{"formula": "free-standing (110) slab of tetragonal (P42/nmc) Hf₀.₅Zr₀.₅O₂ with 6 cation layers", "case": "1 NH₃ adsorbed on each side of the slab per 26 Å² cell, Hf and Zr on alternating planes, indexed to a 3.6 × 3.6 × 5.2 Å bulk cell", "xc": "r2SCAN+rVV10", "remark": "not checked against measurements; it may have no barrier to the lower form; only metastable", "change from the bulk in the spacing between cation layers 1 and 2 (counted from the surface, mean of both faces) [%]": 1.5, "change from the bulk in the spacing between cation layers 2 and 3 (counted from the surface, mean of both faces) [%]": -1.1, "change from the bulk in the spacing between cation layers 3 and 4 (counted from the surface, mean of both faces) [%]": 2.5}
{"formula": "unsupported 6-cation-layer ZrO₂ (001) slab cleaved from the monoclinic P21/c phase", "case": "replacement of 3 O by 2 N at an areal density of 1 per 27 Å² on each face", "xc": "r2SCAN+rVV10", "remark": "not checked against measurements", "change from the bulk in the spacing between cation layers 1 and 2 (counted from the surface, mean of both faces) [%]": -6.8, "change from the bulk in the spacing between cation layers 2 and 3 (counted from the surface, mean of both faces) [%]": 0.3, "change from the bulk in the spacing between cation layers 3 and 4 (counted from the surface, mean of both faces) [%]": 1.1}
{"formula": "unsupported 6-cation-layer HfO₂ (001) slab cleaved from the monoclinic P21/c phase", "case": "1 × (O → 2 Cl) per face per cell, cell area 26 Å²", "xc": "r2SCAN+rVV10", "remark": "not checked against measurements", "change from the bulk in the spacing between cation layers 1 and 2 (counted from the surface, mean of both faces) [%]": -8.3, "change from the bulk in the spacing between cation layers 2 and 3 (counted from the surface, mean of both faces) [%]": -2.6, "change from the bulk in the spacing between cation layers 3 and 4 (counted from the surface, mean of both faces) [%]": -1.8}
{"formula": "a free-standing (100) film of 8 cation layers cut from α-PbO2-type (Pbcn) TiO2", "case": "indexed on a 4.5 × 5.5 × 4.9 Å cell, bare", "xc": "r2SCAN+rVV10", "remark": "this method missed its lab check", "change from the bulk in the spacing between cation layers 1 and 2 (counted from the surface, mean of both faces) [%]": -1.2, "change from the bulk in the spacing between cation layers 2 and 3 (counted from the surface, mean of both faces) [%]": -0.3, "change from the bulk in the spacing between cation layers 3 and 4 (counted from the surface, mean of both faces) [%]": -0.1, "change from the bulk in the spacing between cation layers 4 and 5 (counted from the surface, mean of both faces) [%]": 0.0}